Simulation summary

Task: estimate the r2SCAN ΔSCF result for an a-InGaZnO4 model prepared by cooling at 3 K/ps (non-defective cell, melt-quench realization 7) (remark: such values missed their lab check; a learned potential made the glass).
Answer: change in mean BE(O 1s) − mean BE(In 3d) vs. crystalline In2O3 0.12 eV, shift in the mean binding-energy separation (O 1s minus Ga 2p) with respect to crystalline β-Ga2O3 -0.17 eV and change in mean BE(O 1s) − mean BE(Zn 2p) vs. crystalline ZnO -0.23 eV